Computed values

Q: What does r²SCAN give for diffusion of the Ti self-interstitial along the (113) twin boundary in C54 TiSi2 (conventional cell with a the shortest and c the longest edge) (remark: not checked against measurements)?
A: The E_seg relative to the same defect in bulk TiSi₂ (negative = bound) is -3.15 eV.